DFT results

AlZnMg6 (space group Amm2, no. 38)
functional: DFT (r2SCAN)
DOS within ~0.2 eV of EF: 0.344 states/eV per atom

AlCoTi (space group I4mm, no. 107)
functional: DFT (LDA)
volume: 12.8 A^3/atom